DFT results

Task: estimate the r²SCAN on HSE06 geometries result for Fe(Si) in diamond cubic silicon (charge 0, spin 2, about Cs symmetry, nucleus: Si with 4 Si at 2.33 to 2.36 Å, 3.9 Å from the atom with the most spin, mean of 2 alike).
Answer: net spin on the atom (in its Voronoi cell) 0.029 electrons